Relaxed structures from a DFT study of the Al vacancy at the perfect basal screw dislocation in AlN (P63mc)

They can include metastable forms and reference structures, such as a clean host or a free molecule. Learned potentials proposed many of the starting structures, and made any amorphous part.

The defect in the dipole's cell (Al287N288, charge +1, net moment 2 μB), relaxed in r2SCAN:
575
Lattice="16.2484 -14.9327 1.5532 16.1962 14.9327 -1.5536 0 0 12.4276" pbc="T T T"
N 22.718 7.198 -0.704
Al 10.144 7.73 -0.563
N 20.904 4.732 -0.454
Al 20.927 7.786 -0.521
N 20.937 9.68 -0.472
Al 11.943 5.262 -0.381
N 11.938 7.154 -0.419
N 17.327 7.188 -0.389
Al 15.535 7.765 -0.362
Al 11.958 10.217 -0.41
Al 17.335 10.259 -0.354
N 15.529 4.687 -0.301
Al 17.315 5.298 -0.335
N 15.544 9.658 -0.342
N 17.335 12.154 -0.271
N 11.922 2.184 -0.177
N 17.295 2.202 -0.192
Al 15.508 2.793 -0.17
Al 15.547 12.739 -0.227
Al 17.285 0.307 0.044
N 15.524 -0.303 0.093
Al 11.953 0.283 0.144
N 3.769 2.206 0.203
Al 29.054 2.797 0.245
N 11.962 -2.8 0.348
Al 15.548 -2.2 0.251
N 10.197 -0.307 0.342
Al 20.984 -2.161 0.356
Al 25.093 0.231 0.411
Al 10.176 -2.192 0.494
N 25.323 2.149 0.483
Al 7.436 2.787 0.531
N 10.158 -5.268 0.618
N 7.433 4.682 0.6
Al 25.416 5.278 0.609
Al 22.766 -4.666 0.682
N 22.77 -2.753 0.681
Al 23.562 2.793 0.766
N 23.616 4.685 0.843
Al 23.635 7.783 0.83
Al 6.536 -4.664 0.909
N 26.413 -5.313 0.989
N 6.524 -2.765 0.954
Al 9.22 5.254 0.968
N 9.212 7.153 0.968
Al 20.002 5.319 1.104
N 20.018 7.205 1.05
Al 12.846 7.745 1.139
N 12.857 9.636 1.147
Al 20.028 10.264 1.102
Al 4.734 -2.193 1.175
Al 26.458 -2.214 1.157
N 9.173 2.185 1.234
N 19.972 2.229 1.228
N 12.845 4.675 1.194
N 18.215 4.709 1.22
Al 14.635 5.274 1.242
N 14.638 7.168 1.192
Al 18.225 7.783 1.156
N 18.234 9.675 1.188
Al 14.645 10.244 1.213
N 28.226 -2.825 1.257
Al 6.479 0.329 1.315
Al 18.185 2.817 1.33
N 14.649 12.139 1.31
Al 18.232 12.746 1.29
N 4.72 -0.294 1.389
N 14.619 2.191 1.407
Al 12.832 2.782 1.363
N 26.515 -0.345 1.473
N 31.8 -0.296 1.497
Al 1.133 0.308 1.494
Al 19.983 0.344 1.488
Al 28.228 0.297 1.498
N 18.233 -0.289 1.598
Al 14.635 0.292 1.631
N 14.65 -12.732 1.717
Al 18.236 -12.129 1.724
N 12.864 -0.306 1.715
N 14.656 -2.792 1.825
Al 18.258 -2.192 1.808
N 28.125 2.201 1.783
Al 4.675 2.811 1.798
N 12.858 -10.244 1.95
N 18.247 -10.229 1.861
Al 14.65 -9.65 1.879
Al 20.038 -9.635 1.946
N 14.647 -7.756 1.929
Al 18.248 -7.157 1.942
N 18.262 -5.259 1.92
Al 14.651 -4.687 1.915
N 20.061 -2.759 1.917
Al 12.863 -2.201 1.874
Al 9.22 0.27 1.89
N 20.044 -7.739 2.033
Al 12.85 -7.174 1.997
N 12.859 -5.28 1.998
Al 20.055 -4.663 1.994
N 6.432 2.183 1.957
Al 26.321 2.782 1.983
N 9.239 -2.77 2.094
N 24.008 -0.355 2.058
N 26.338 4.674 2.128
Al 6.495 5.267 2.14
N 9.229 -7.756 2.17
N 23.69 -5.271 2.248
Al 9.247 -4.669 2.183
Al 23.669 -7.179 2.263
Al 23.756 -2.219 2.265
N 7.453 -5.251 2.438
N 22.635 2.269 2.431
Al 22.717 5.29 2.425
N 22.725 7.187 2.4
Al 25.499 -4.724 2.521
Al 7.456 -2.182 2.497
Al 10.145 7.722 2.531
Al 22.535 0.458 2.601
N 10.152 4.676 2.566
Al 20.932 7.785 2.587
N 20.94 9.679 2.634
N 3.824 -2.773 2.728
N 25.514 -2.841 2.651
N 7.504 -0.288 2.716
Al 20.856 2.865 2.738
N 20.91 4.738 2.656
Al 11.944 5.261 2.724
N 11.939 7.154 2.685
N 17.328 7.187 2.717
Al 15.536 7.765 2.744
Al 11.955 10.212 2.691
Al 29.112 -2.205 2.84
Al 10.147 2.787 2.776
N 15.534 4.686 2.806
Al 17.319 5.295 2.773
N 15.543 9.659 2.762
Al 17.334 10.261 2.752
N 17.329 12.156 2.836
N 11.924 2.186 2.932
N 17.31 2.202 2.917
Al 15.519 2.79 2.939
Al 15.541 12.739 2.879
N 2.029 -0.288 3.022
N 29.125 -0.306 3.04
Al 25.536 0.243 3.036
Al 3.808 0.318 2.994
N 20.948 -0.268 3.121
Al 17.333 0.306 3.139
Al 30.894 0.3 3.066
N 15.558 -0.298 3.194
N 17.341 -12.727 3.257
Al 15.553 -12.134 3.282
Al 11.957 0.285 3.255
N 3.769 2.21 3.312
Al 29.05 2.795 3.34
N 15.554 -10.238 3.418
Al 17.346 -9.641 3.423
N 17.36 -2.778 3.376
Al 15.56 -2.196 3.356
N 20.947 -10.223 3.499
Al 11.942 -9.658 3.522
N 17.347 -7.745 3.488
Al 15.55 -7.164 3.48
N 15.56 -5.269 3.469
Al 17.351 -4.675 3.461
N 11.964 -2.797 3.458
Al 20.993 -2.187 3.467
N 10.2 -0.304 3.453
N 25.396 2.141 3.544
N 11.939 -7.76 3.559
Al 20.954 -7.158 3.6
N 20.972 -5.251 3.572
Al 11.957 -4.688 3.557
Al 10.178 -2.19 3.603
Al 7.435 2.795 3.639
Al 10.147 -7.159 3.704
N 10.16 -5.263 3.722
N 7.43 4.695 3.709
Al 25.433 5.294 3.709
N 22.745 -7.766 3.785
Al 22.768 -4.669 3.767
N 22.78 -2.754 3.794
Al 23.636 2.807 3.932
Al 23.639 7.787 3.934
Al 6.535 -4.657 4.018
N 23.644 4.694 3.954
N 26.41 -5.321 4.082
N 6.523 -2.76 4.061
Al 9.222 5.257 4.074
N 9.214 7.159 4.073
Al 26.43 -2.253 4.248
Al 20.006 5.326 4.217
N 20.019 7.208 4.156
Al 12.849 7.739 4.242
N 12.858 9.632 4.248
Al 20.029 10.264 4.208
Al 4.734 -2.189 4.282
N 9.172 2.192 4.34
N 19.988 2.224 4.346
N 12.847 4.676 4.301
N 18.223 4.706 4.328
Al 14.639 5.271 4.349
N 14.64 7.166 4.298
Al 18.226 7.783 4.263
N 18.233 9.675 4.294
Al 14.648 10.241 4.318
N 28.212 -2.827 4.365
Al 6.48 0.332 4.42
Al 18.197 2.812 4.444
N 14.642 12.14 4.417
Al 18.232 12.746 4.396
N 26.48 -0.365 4.515
N 4.721 -0.292 4.496
N 14.627 2.19 4.513
Al 12.838 2.782 4.469
N 31.778 -0.295 4.607
Al 1.121 0.306 4.603
Al 28.217 0.286 4.603
N 18.254 -0.29 4.71
Al 14.66 0.292 4.737
Al 20.003 0.341 4.654
N 14.645 -12.732 4.819
Al 18.235 -12.128 4.834
N 12.881 -0.302 4.822
N 14.667 -2.787 4.931
Al 18.265 -2.188 4.917
N 28.139 2.185 4.886
Al 4.677 2.816 4.905
N 18.246 -10.229 4.971
Al 14.65 -9.651 4.984
N 14.649 -7.755 5.034
Al 18.245 -7.155 5.048
N 18.258 -5.256 5.027
Al 14.658 -4.683 5.022
N 20.068 -2.763 5.029
Al 12.871 -2.199 4.981
Al 9.219 0.273 4.997
N 12.855 -10.245 5.052
Al 20.038 -9.635 5.051
N 20.042 -7.74 5.135
Al 12.853 -7.17 5.102
N 12.865 -5.276 5.104
Al 20.048 -4.668 5.099
N 6.432 2.188 5.063
Al 26.361 2.811 5.066
N 9.238 -2.769 5.2
N 26.356 4.69 5.223
N 9.236 -7.746 5.274
N 23.677 -5.297 5.341
Al 9.248 -4.668 5.29
Al 6.497 5.278 5.254
Al 23.666 -7.198 5.357
Al 23.722 -2.229 5.411
N 7.454 -5.248 5.542
N 23.872 -0.418 5.501
N 22.65 2.286 5.541
Al 22.727 5.307 5.529
N 22.726 7.2 5.5
Al 25.484 -4.77 5.608
Al 7.456 -2.181 5.604
Al 10.148 7.721 5.638
N 25.486 -2.893 5.732
N 10.15 4.686 5.675
Al 20.932 7.786 5.696
N 20.939 9.68 5.741
N 3.823 -2.773 5.834
N 7.503 -0.286 5.823
N 20.918 4.749 5.763
Al 11.946 5.262 5.831
N 11.939 7.158 5.791
N 17.33 7.184 5.823
Al 11.975 10.188 5.802
Al 29.104 -2.221 5.944
Al 25.442 0.327 5.937
Al 10.146 2.793 5.883
Al 20.873 2.878 5.857
N 15.537 4.684 5.912
Al 17.324 5.291 5.882
Al 15.537 7.763 5.85
N 15.542 9.657 5.868
Al 17.334 10.259 5.859
N 17.33 12.155 5.941
Al 22.517 0.524 6.036
N 11.921 2.188 6.034
N 17.321 2.2 6.028
Al 15.528 2.787 6.047
Al 15.542 12.735 5.986
N 2.027 -0.288 6.125
Al 3.807 0.319 6.099
N 29.073 -0.319 6.165
Al 30.874 0.292 6.18
N 15.581 -0.294 6.307
N 20.915 -0.28 6.288
Al 17.372 0.305 6.266
N 17.332 -12.728 6.364
Al 15.541 -12.14 6.391
Al 11.955 0.286 6.355
N 3.767 2.212 6.417
N 15.547 -10.243 6.526
Al 17.341 -9.644 6.531
N 17.371 -2.77 6.49
Al 15.569 -2.193 6.466
Al 29.033 2.781 6.457
N 20.95 -10.215 6.607
Al 11.954 -9.651 6.628
N 17.346 -7.746 6.595
Al 15.549 -7.165 6.588
N 15.563 -5.268 6.578
Al 17.356 -4.67 6.573
N 11.964 -2.797 6.561
Al 20.973 -2.182 6.593
N 10.199 -0.304 6.556
N 25.42 2.153 6.602
N 11.947 -7.758 6.665
Al 20.937 -7.17 6.71
N 20.942 -5.268 6.683
Al 11.958 -4.688 6.663
Al 10.178 -2.19 6.708
Al 7.435 2.796 6.745
Al 10.153 -7.157 6.812
N 10.161 -5.262 6.828
Al 22.726 -4.741 6.841
N 7.432 4.698 6.815
Al 25.451 5.29 6.82
N 22.747 -7.739 6.903
N 22.748 -2.829 6.911
Al 23.646 2.852 7.047
N 23.666 4.74 7.041
Al 23.643 7.773 7.043
Al 6.537 -4.662 7.126
N 26.411 -5.311 7.194
N 6.523 -2.762 7.168
Al 9.218 5.268 7.184
N 9.21 7.184 7.183
Al 26.409 -2.438 7.304
Al 20.01 5.318 7.332
N 20.02 7.205 7.263
Al 20.029 10.262 7.316
Al 4.734 -2.191 7.388
N 9.171 2.191 7.445
N 12.845 4.677 7.406
N 18.225 4.701 7.436
N 14.64 7.166 7.404
Al 12.849 7.737 7.356
Al 18.227 7.781 7.369
N 12.858 9.627 7.363
N 18.233 9.674 7.4
Al 14.65 10.237 7.429
N 28.209 -2.839 7.47
N 26.357 -0.464 7.504
Al 6.479 0.332 7.526
N 20.002 2.211 7.455
Al 14.637 5.272 7.452
N 14.649 12.133 7.521
Al 18.233 12.744 7.503
N 4.72 -0.292 7.601
N 14.618 2.191 7.613
Al 12.832 2.784 7.572
Al 18.218 2.802 7.558
N 31.781 -0.299 7.704
Al 1.122 0.305 7.706
Al 14.644 0.292 7.83
Al 28.235 0.282 7.754
N 14.629 -12.743 7.932
Al 18.231 -12.13 7.939
N 12.87 -0.304 7.921
N 18.299 -0.276 7.859
Al 20.116 0.337 7.891
N 14.66 -2.792 8.031
Al 18.272 -2.176 8.04
N 28.101 2.147 8.01
Al 4.676 2.814 8.012
N 18.243 -10.233 8.077
Al 14.643 -9.657 8.094
N 14.645 -7.761 8.141
N 18.263 -5.257 8.137
Al 14.654 -4.686 8.127
Al 12.867 -2.199 8.084
Al 9.218 0.271 8.102
N 12.846 -10.261 8.166
Al 20.034 -9.64 8.162
N 20.038 -7.747 8.247
Al 12.85 -7.173 8.213
Al 18.244 -7.156 8.157
N 12.861 -5.28 8.212
Al 20.052 -4.657 8.228
N 20.077 -2.745 8.161
N 6.432 2.187 8.167
Al 26.302 2.723 8.219
N 9.238 -2.771 8.306
N 25.338 -0.218 8.275
N 26.339 4.637 8.346
N 9.248 -7.747 8.382
Al 9.248 -4.671 8.397
Al 6.497 5.277 8.359
Al 23.665 -7.164 8.481
N 23.68 -5.192 8.477
Al 23.704 -2.767 8.502
N 7.455 -5.256 8.65
N 22.718 2.338 8.562
Al 22.723 5.278 8.632
N 22.725 7.187 8.609
Al 7.455 -2.183 8.711
Al 25.543 -4.801 8.77
N 10.15 4.683 8.777
Al 10.149 7.717 8.771
Al 20.934 7.78 8.802
N 20.939 9.677 8.848
N 25.515 -2.893 8.864
N 3.824 -2.775 8.94
N 7.501 -0.287 8.928
Al 20.958 2.82 8.929
N 20.915 4.73 8.873
Al 11.945 5.26 8.939
N 11.942 7.153 8.902
N 17.328 7.185 8.928
Al 11.969 10.201 8.923
Al 10.144 2.791 8.987
N 15.529 4.687 9.018
Al 17.317 5.293 8.981
Al 15.536 7.762 8.958
N 15.543 9.655 8.977
Al 17.335 10.258 8.966
N 17.334 12.153 9.047
Al 29.11 -2.228 9.068
N 11.92 2.187 9.141
N 17.292 2.202 9.125
Al 15.509 2.792 9.147
Al 15.546 12.735 9.093
N 2.028 -0.289 9.229
Al 3.808 0.317 9.205
N 29.113 -0.33 9.254
Al 17.304 0.308 9.341
Al 30.89 0.292 9.283
N 15.537 -0.302 9.399
N 17.33 -12.73 9.47
Al 15.539 -12.141 9.497
Al 11.953 0.285 9.46
N 3.767 2.209 9.522
N 15.547 -10.246 9.632
Al 17.34 -9.645 9.637
N 17.351 -2.788 9.586
Al 15.555 -2.199 9.567
N 21.026 -0.245 9.578
Al 29.03 2.784 9.576
N 20.95 -10.217 9.715
Al 11.934 -9.67 9.742
N 17.344 -7.749 9.702
Al 15.545 -7.169 9.695
N 15.555 -5.275 9.683
Al 17.346 -4.681 9.676
N 11.962 -2.798 9.666
Al 20.991 -2.135 9.728
N 10.196 -0.306 9.661
N 11.94 -7.771 9.773
Al 20.939 -7.175 9.82
N 20.951 -5.278 9.798
Al 11.957 -4.689 9.77
Al 10.176 -2.192 9.814
Al 10.152 -7.159 9.923
N 10.16 -5.263 9.938
N 25.361 2.215 9.852
Al 7.434 2.791 9.85
N 7.431 4.69 9.919
Al 25.438 5.269 9.937
N 22.75 -7.742 10.004
Al 22.725 -4.741 10.07
N 22.755 -2.821 10.051
Al 25.166 0.376 10.087
Al 23.585 2.858 10.081
Al 23.64 7.767 10.147
Al 6.537 -4.666 10.232
N 23.64 4.742 10.182
N 26.419 -5.326 10.332
N 6.524 -2.766 10.275
Al 9.222 5.252 10.294
N 9.217 7.148 10.297
Al 20.003 5.311 10.42
N 20.018 7.202 10.37
Al 20.028 10.262 10.421
Al 4.735 -2.193 10.495
Al 26.464 -2.227 10.501
N 19.94 2.216 10.542
N 12.844 4.675 10.515
N 18.209 4.715 10.541
N 14.64 7.166 10.513
Al 12.849 7.74 10.466
Al 18.226 7.779 10.475
N 12.863 9.627 10.476
N 18.233 9.672 10.508
Al 14.649 10.241 10.537
N 28.231 -2.854 10.584
Al 6.479 0.329 10.633
N 9.172 2.189 10.552
Al 18.175 2.827 10.646
Al 14.635 5.273 10.561
N 14.656 12.135 10.63
Al 18.233 12.744 10.61
N 4.72 -0.294 10.707
N 14.616 2.19 10.723
Al 12.829 2.782 10.682
N 26.581 -0.417 10.792
N 31.792 -0.298 10.809
Al 1.128 0.306 10.812
N 18.14 -0.314 10.937
Al 14.636 0.29 10.941
Al 19.839 0.331 10.871
Al 28.224 0.29 10.865
N 14.63 -12.741 11.035
Al 18.233 -12.13 11.044
N 12.864 -0.306 11.03
N 14.656 -2.793 11.139
Al 18.24 -2.211 11.137
N 28.129 2.193 11.126
Al 4.676 2.81 11.119
N 18.244 -10.232 11.182
Al 14.642 -9.656 11.198
N 14.644 -7.761 11.248
N 18.25 -5.265 11.244
Al 14.651 -4.689 11.234
Al 12.863 -2.201 11.192
Al 9.218 0.27 11.208
Al 22.287 0.412 11.239
N 12.847 -10.257 11.268
Al 20.036 -9.64 11.271
Al 12.847 -7.177 11.318
Al 18.243 -7.161 11.265
N 12.859 -5.283 11.318
Al 20.039 -4.671 11.33
N 20.044 -2.78 11.253
N 23.944 -0.336 11.345
N 6.432 2.183 11.274
N 20.04 -7.746 11.359
N 9.238 -2.772 11.413
Al 26.328 2.764 11.372
N 9.244 -7.76 11.489
Al 9.246 -4.673 11.505
N 26.345 4.665 11.473
Al 6.496 5.265 11.468
Al 23.676 -7.193 11.601
N 23.695 -5.292 11.593
Al 23.751 -2.215 11.593
N 22.607 2.241 11.659
Al 22.706 5.305 11.744
N 7.455 -5.26 11.757
Al 7.455 -2.184 11.817
Al 25.498 -4.723 11.866
N 10.152 4.672 11.888
N 3.825 -2.775 12.048
N 25.501 -2.838 11.987
N 7.502 -0.289 12.036
Al 20.852 2.849 12.032
Al 10.146 2.786 12.097
Al 29.119 -2.207 12.164
N 2.03 -0.289 12.337
Al 3.809 0.315 12.313
N 20.932 -0.251 12.419
N 29.151 -0.312 12.371
Al 30.907 0.3 12.393
N 17.335 -12.729 12.575
Al 15.545 -12.138 12.601
N 15.549 -10.242 12.736
Al 17.342 -9.644 12.743
N 17.343 -2.787 12.703
N 20.947 -10.225 12.822
N 17.344 -7.748 12.811
Al 15.546 -7.168 12.801
N 15.553 -5.274 12.791
Al 17.344 -4.682 12.787
Al 11.941 -9.664 12.851
N 11.941 -7.766 12.881
Al 20.956 -7.162 12.926
N 20.975 -5.259 12.895
Al 11.955 -4.692 12.877
Al 10.148 -7.165 13.028
N 22.746 -7.768 13.116
